First-principles data

compound & space group & case & theory & remark & isotropic ⁹⁵Mo hyperfine coupling a [MHz] & anisotropic ⁹⁵Mo hyperfine constant b (A∥ = a + 2b) [MHz] \\
\hline
4H-SiC & P63mc & interstitial Mo, 4H polytype, charge +2, spin 1, about Cs symmetry, nucleus: Mo with 6 C at 2.13 to 2.30 Å and 6 Si at 2.20 to 2.57 Å, part of the defect and with the most spin & DFT-HSE06 & transition-metal guests' couplings missed their lab check; the ground state is unsure; the orbital term is left out, and may be large & 53.1 & -9.91 \\